Computed values

DFT (LDA) run on strontium-doped Zn₀.₆₇Mg₀.₃₃O, hexagonal BN-like polymorph with planarity enforced, 16.7% cation-site doping, fully relaxed, single Zn₂₄Mg₁₆Sr₈O₄₈ SQS (remark: the same calculation in HSE06 missed its lab check) finished: computed band gap (counting any defect levels) = 1.7 eV
r²SCAN+rVV10 run on pristine copper (100) substrate, surface Cu atom (bonded to 8 Cu, and to P of the adsorbate; 0.1 Å above the adsorbate-free surface's top heavy atom) beside intact adsorbed PH3, areal coverage of 0.99 per square nanometer finished: shortest Cu–Cu bond = 2.54 Å, length of the longest copper–copper bond = 2.55 Å, copper–phosphorus bond distance to the adsorbate = 2.22 Å
DFT-PBEsol run on α-cristobalite SiO₂(101) surface with 4.9 single silanol groups per nm², band of the symmetric C-H stretch of CH3 bonded to Si (2 modes per cell) at the reacting site after the step O-H* + SiMe3(NC4H8) → O-SiMe2(NC4H8)* + CH4, in-plane cell area of 1.6 nm² (remark: not checked against measurements; the product may have lower forms) finished: infrared band strength per cell for out-of-plane polarisation = 3.2 km/mol
HSE06 on r²SCAN geometries run on amorphous indium-gallium oxide (1:2 In:Ga), O atom (bonded to 2 In and 1 Ga; 3.94 Å from the defect) at interstitial H (charge +1; as a hydroxyl; nearest metals In at 2.5 Å, In at 2.5 Å, In at 2.7 Å, Ga at 2.7 Å and Ga at 2.7 Å) (remark: such values missed their lab check; a learned potential made the glass) finished: ¹⁷O quadrupole coupling constant (C_Q) = 4.16 MHz
LAK with a full core hole on r²SCAN geometries run on In-Ga-Zn oxide (amorphous, 1:2:1 metal atomic ratio), O atom (neighbours Ga at 1.82 Å (which has 4 O), Ga at 1.86 Å (4 O), In at 2.18 Å (5 O)), non-defective cell, melt-quench realization 5, spectrum broadened by 1 eV, photon energies calibrated using the experimental ZnO peak (remark: not checked against measurements; a learned potential made the glass) finished: O K-edge XANES peak height (absolute cross section, peak 1 of 2) = 1.57 Mb, O K-edge XANES peak height (absolute cross section, 2nd of 2 peaks) = 0.42 Mb
r²SCAN+rVV10 on rescaled PBEsol geometries run on Pt(301) slab in Fm3̄m, cubic, off-cut from (100), not reconstructed (remark: not checked against measurements) finished: γ_surf = 2.5 J m-2; vs experiment: Pt (Fm-3m): mean surface energy 2.28 J/m² (solid at melting point)
HISS run on anatase (TiO₂), Mg replacing Ti (Mg_Ti), total spin moment of 1 μB in the +1 charge state and 0 μB in the 0 charge state (remark: the same atoms are lower as another defect; such values missed their lab check) finished: PL FWHM (0 K, electron capture, initial charge +1) = 0.66 eV
HSE06 + one-dimensional multiphonon theory run on ordered Hf₀.₅Zr₀.₅O₂ in Pc, monoclinic, C-H pair (C_O–Hᵢ), at an O site coordinated by 2 Hf and 1 Zr (mean distance 2.11 Å), magnetic moment 1 μB in charge state +2 and 0 μB in charge state +1, metastable configuration in charge state +1 (remark: it has rearranged away from the named sites; one charge is never the lowest (negative U); other routes probably dominate; such values missed their lab check badly, and real capture can be far faster) finished: electron capture cross section by direct multiphonon emission at 300 K for the defect in charge state +2 = 6.4e-24 cm², electron capture cross section by direct multiphonon emission at 450 K for the defect in charge state +2 = 9e-23 cm², nonradiative electron capture coefficient at 300 K, direct multiphonon emission, for a center initially in charge state +2 = 5.6e-17 cm³/s, E_a of the electron capture cross section around 300 K, defect initially in charge state +2 = 0.14 eV
DFT (LDA) run on bilayer of H-MoSTe (Te-Mo-S from the bottom) on H-MoSTe (S-Mo-Te from the bottom) in AbA CbC stacking, site letters run upward through the stack, cations lowercase and anions uppercase (remark: not checked against measurements) finished: valence-band maximum (VBM) vs. vacuum above the slab = -6.129 eV, conduction band minimum relative to the top vacuum level = -5.135 eV
HSE06 ΔSCF on r²SCAN geometries run on β-Si₃N₄, Hf-O pair (Hf_Si–O_N), charge +1, on the N site with 3 Si at 1.73 Å, atom: O with 2 Si at 1.72 to 1.73 Å and 1 Hf at 2.04 Å, part of the defect (remark: such values missed their lab check) finished: O 1s binding energy minus that of oxygen substituting for nitrogen in charge state +1 = -0.51 eV
r²SCAN+rVV10//rev-vdW-DF2 run on CH3CHI adsorbed on Rh(111) precovered with 9.9 CO per nm², 1.01 nm² cell (remark: the same calculation in rev-vdW-DF2 missed its lab check on clean surfaces; the layer rearranges into a higher form than its reference, and a lower one may exist; an adsorbed state may be short-lived; the slab's lower magnetic state isn't used) finished: E_f [CH₄(g)/HI(g)/H₂(g) reference] = 1.29 eV
DFT-HSE06 run on Si on Ga's site with added H near the interface of Al2O3 on cation-terminated In0.5Ga0.5As(001), 3.7 Å deep in In₀.₅Ga₀.₅As, from interface 1 at its cation-terminated top (001) face bordering Al₂O₃ (remark: one site in one model; not checked against measurements) finished: binding energy of H (positive for bound) referenced to the H interstitial 7.3 Å deep in In₀.₅Ga₀.₅As, E_F at the conduction-band minimum of In₀.₅Ga₀.₅As = 0.44 eV
binary-encounter-Bethe (BEB) theory on G0W0 levels//ωB97X-D3(BJ) run on gaseous As(SiMe3)Cl2, name: dichloro(trimethylsilyl)arsine (remark: not checked against measurements) finished: total electron-impact ionization cross section Q_ion(70 eV) = 24.1 Å², total electron-impact ionization cross section Q_ion(100 eV) = 22.8 Å², total electron-impact ionization cross section Q_ion(200 eV) = 17.4 Å², total electron-impact ionization cross section Q_ion(500 eV) = 9.83 Å², total electron-impact ionization cross section Q_ion(1000 eV) = 5.86 Å²
DFT-r2SCAN run on intact N₂ molecule in the interstitial space of amorphous In–Ga–Zn oxide (In/Ga/Zn = 2/1/2), molecular N₂, no metal in the first coordination shell of either N, defect in the 0 state (remark: a learned potential made the glass) finished: d_N–N = 1.095 Å, highest harmonic wavenumber of the defect with the host atoms frozen = 2380 cm^-1, average Bader effective charge of the N in question = -0.05 e
RPBE at r²SCAN's lattice run on AlN, Be-Si pair (Be_Al–Si_Al), charge 0, C1 symmetry, local vibrational mode: the 2nd highest of 2, mostly of atoms other than the defect's Si and Be, in a phonon gap (remark: its lab check passed, but had no case like this) finished: wave number within the harmonic approximation = 587 cm^-1
harmonic transition-state theory on r²SCAN+rVV10//rev-vdW-DF2 run on the reaction Co(CH2CHCH2)(CO)3* → Co(CH2CHCH)(CO)3* + H* on Co/Si-terminated CoSi(100) precovered with 2.6 CH2CHCH2 per nm², 1.56 nm² cell (remark: the same calculation in rev-vdW-DF2 missed its lab check on clean surfaces' barriers; the slab's lower magnetic state isn't used; may be too fast, as any rise to the separated fragments isn't counted) finished: lg(k_fwd/s⁻¹) at 200 °C = 7.5, lg(k_fwd/s⁻¹) at 300 °C = 8.7, lg(k_fwd/s⁻¹) at 400 °C = 9.6